{"formula": "AgPd4Sn", "sg": "No. 146", "xc": "GGA-PBEsol", "bulk modulus [GPa]": 171}
{"formula": "Sr2Pd3AlSi4", "sg": "P-4m2", "case": "neutral Si-on-Pd antisite (5-fold site), 30-atom cell, from the pure elements", "xc": "SevenNet-l3i5 (machine-learned potential)", "defect formation energy [eV]": 0.85}